* a-GaZnO (Ga:Zn = 1:1), Ga atom (bonded to 4 O; 3.25 Å from the defect) at an O vacancy (charge 0; the missing O was bonded to 1 Ga and 3 Zn; nearest metals Zn at 1.6 Å, Ga at 1.6 Å, Zn at 1.8 Å, Ga at 3.0 Å and Zn at 3.0 Å): LAK on r²SCAN geometries (remark: such values missed their lab check; a learned potential made the glass) ⁷¹Ga quadrupole coupling C_Q (eQV_zz/h) 11.1 MHz
* amorphous In-Ga oxide (In:Ga = 1:2), Ga atom (bonded to 5 O; to 4 O without the defect; 2.69 Å from the defect) at an O vacancy holding one H (charge +1; as H on metal; the missing O was bonded to 3 Ga; nearest metals Ga at 1.9 Å, Ga at 2.3 Å, Ga at 2.7 Å, Ga at 2.9 Å and Ga at 2.9 Å): LAK on r²SCAN geometries (remark: such values missed their lab check; a learned potential made the glass) ⁷¹Ga quadrupole coupling C_Q (eQV_zz/h) 20.5 MHz
* a-GaZnO (Ga:Zn = 5:1), Ga atom (bonded to 4 O at 1.83 to 1.90 Å) (the 3rd highest in coupling of 3 such), melt-quench model no. 7, without defects: r2SCAN meta-GGA (remark: such values missed their lab check; a learned potential made the glass) ⁷¹Ga quadrupole coupling C_Q (eQV_zz/h) -17.9 MHz, asymmetry η$_Q$ of the quadrupole coupling tensor 0.38
* amorphous In-Ga-Zn oxide (In:Ga:Zn = 1:4:1), Ga atom (bonded to 5 O; 3.97 Å from the defect) at interstitial H (charge -1; as a hydroxyl; nearest metals Zn at 2.4 Å, Ga at 2.5 Å, In at 2.6 Å, Zn at 2.7 Å and Zn at 2.7 Å): HSE06 on r²SCAN geometries (remark: such values missed their lab check; a learned potential made the glass; it may ionize in a larger cell; metals trap two of the electrons, and in HSE06 such forms are almost never as stable as charge +1) ⁷¹Ga quadrupole coupling C_Q (eQV_zz/h) -7.6 MHz
* amorphous In-Ga oxide (In:Ga = 1:5), Ga atom (with a share of the trapped electrons; neighbours O at 1.90, 1.91 and 1.92 Å; H at 2.17 Å; nearest metal Ga at 2.38 Å; 1.44 Å from the defect) at an O vacancy holding one H (charge -1; as H on metal; the missing O was bonded to 1 In and 2 Ga; nearest metals Ga at 1.4 Å, Ga at 1.6 Å, In at 2.4 Å, Ga at 2.8 Å and Ga at 3.4 Å): LAK on r²SCAN geometries (remark: such values missed their lab check; a learned potential made the glass; metals trap two of the electrons, and in HSE06 such forms are almost never as stable as charge +1) ⁷¹Ga quadrupole coupling C_Q (eQV_zz/h) -28.8 MHz, asymmetry η$_Q$ of the quadrupole coupling tensor 0.30
* amorphous Ga-Zn oxide (Ga:Zn = 2:1), Ga atom (bonded to 4 O; 3.36 Å from the defect) at an O vacancy holding two H (charge 0; as two H on metals; the missing O was bonded to 2 Ga and 1 Zn; nearest metals Ga at 2.0 Å, Zn at 2.0 Å, Ga at 2.3 Å, Ga at 3.2 Å and Ga at 3.2 Å): LAK on r²SCAN geometries (remark: such values missed their lab check; a learned potential made the glass) ⁷¹Ga quadrupole coupling C_Q (eQV_zz/h) -19.6 MHz
* amorphous In-Ga-Zn oxide (In:Ga:Zn = 2:3:1), Ga atom (bonded to 4 O at 1.82 to 1.91 Å) (the lower in coupling of 2 such), defect-free, quenched sample 7: HSE06 on r²SCAN geometries (remark: such values missed their lab check; a learned potential made the glass) ⁷¹Ga quadrupole coupling C_Q (eQV_zz/h) -12.8 MHz
* Ga$_2$O$_3$ (amorphous), Ga atom (with a share of the trapped electrons; neighbours O at 1.87, 1.89 and 1.89 Å; nearest metal Ga at 2.41 Å; 3.21 Å from the defect) at interstitial H (charge -1; as a hydroxyl; nearest metals Ga at 2.4 Å, Ga at 2.6 Å, Ga at 2.6 Å, Ga at 2.7 Å and Ga at 2.8 Å): HSE06 on r²SCAN geometries (remark: such values missed their lab check; a learned potential made the glass; metals trap two of the electrons; includes a lasting rearrangement of the glass) ⁷¹Ga quadrupole coupling C_Q (eQV_zz/h) -23.4 MHz, asymmetry η$_Q$ of the quadrupole coupling tensor 0.54